- dehydrated a-SiO₂ (strained, exposed Si sites, 1.4 free OH nm⁻²), C atom (bonded to 3 H and C) of intact adsorbed EtCOOH, coverage 0.69 per nm²: PBEsol ΔSCF on r2SCAN+rVV10 geometries (remark: its lab check passed, but had no case like this; one small patch, and a learned potential made the glass; the surface is metastable, as it has a lower form; at best metastable, as a reacted form is lower) C 1s binding energy (referenced to the vacuum level of the adsorbate-free surface, calibrated to one measured line) 291.32 eV